{"compound": "ScIrGa", "space_group": "P-62m", "method": "PET-OMat-S (machine-learned potential)", "remark": "without LO-TO splitting", "highest Γ-point phonon frequency [1/cm]": 239}
{"compound": "tetragonal intermetallic Hf8Sn", "space_group": "#139", "method": "PET-OMat-S (machine-learned potential)", "remark": "without LO-TO splitting", "highest Γ-point phonon frequency [1/cm]": 141}
{"compound": "cubic intermetallic MgRuIrSn", "space_group": "#216", "method": "PET-OMat-S (machine-learned potential)", "remark": "without LO-TO splitting", "highest Γ-point phonon frequency [1/cm]": 294}
{"compound": "cubic intermetallic TiTaNbRh", "space_group": "#216", "method": "MACE-MPA-0 (machine-learned potential)", "remark": "without LO-TO splitting", "highest Γ-point phonon frequency [1/cm]": 202}
{"compound": "rhombohedral Ti3NbC2N2", "space_group": "#160", "method": "DFT (PBEsol)", "remark": "without LO-TO splitting", "highest Γ-point phonon frequency [1/cm]": 692}
{"compound": "Ga2AlP2Sb", "space_group": "Imm2", "method": "DFT (PBEsol)", "remark": "without LO-TO splitting", "highest Γ-point phonon frequency [1/cm]": 426}
{"compound": "monoclinic palladium silver telluride (Pd3AgTe)", "space_group": "#11", "method": "DFT (PBEsol)", "remark": "without LO-TO splitting", "highest Γ-point phonon frequency [1/cm]": 183}
{"compound": "trigonal intermetallic Sc2Ir3Ga", "space_group": "#164", "method": "PET-MAD-S 1.6 (machine-learned potential)", "remark": "without LO-TO splitting", "highest Γ-point phonon frequency [1/cm]": 302}
{"compound": "monoclinic SnGeBi4Te8", "space_group": "#8", "method": "MACE-MPA-0+D3(BJ) (machine-learned potential)", "remark": "without LO-TO splitting", "highest Γ-point phonon frequency [1/cm]": 171}
{"compound": "monoclinic cesium titanium telluride (CsTiTe2)", "space_group": "#15", "method": "PET-OMat-S+D3(BJ) (machine-learned potential)", "remark": "without LO-TO splitting", "highest Γ-point phonon frequency [1/cm]": 287}
{"compound": "monoclinic AgBrCl", "space_group": "#8", "method": "rVV10", "remark": "without LO-TO splitting", "highest Γ-point phonon frequency [1/cm]": 221}
{"compound": "monoclinic intermetallic Sr3Ir2Ga4", "space_group": "#12", "method": "PET-OMat-S (machine-learned potential)", "remark": "without LO-TO splitting", "highest Γ-point phonon frequency [1/cm]": 226}
{"compound": "Au4Ag7Sb", "space_group": "C2/m", "method": "DFT (PBEsol)", "remark": "without LO-TO splitting", "highest Γ-point phonon frequency [1/cm]": 160}
{"compound": "tetragonal niobium aluminum carbide (NbAlC)", "space_group": "#129", "method": "PET-OMAD-S (machine-learned potential)", "remark": "without LO-TO splitting", "highest Γ-point phonon frequency [1/cm]": 690}
{"compound": "rhombohedral La5As4Bi", "space_group": "#166", "method": "PET-OMat-S (machine-learned potential)", "remark": "without LO-TO splitting", "highest Γ-point phonon frequency [1/cm]": 171}
{"compound": "hexagonal zirconium iridium arsenide (ZrIrAs)", "space_group": "#189", "method": "PET-MAD-S 1.6 (machine-learned potential)", "remark": "without LO-TO splitting", "highest Γ-point phonon frequency [1/cm]": 241}